Calculated properties

crystal & system & functional & remark & segregation energy from a substitutional site in bulk Cu (negative if bound) [eV] \\
\hline
Bi at the Σ11 (332)[1-10] symmetric tilt grain boundary of fcc Cu & substitutional at the most open Cu site, one solute per 1.20 nm² & r2SCAN meta-GGA & this method missed its lab check & -1.13 \\
Ir segregant at the N-terminated Cu(111)/TiN(111) coincidence interface & substituting at the Cu site of greatest compression, areal density one solute per 0.66 nm², 4:3 cell matching, rotation angle 30°, TiN in-plane strains of -2.4% and -2.4% & r2SCAN meta-GGA & not checked against measurements; an idealized interface, with no sites tried inside the TiN & 0.79 \\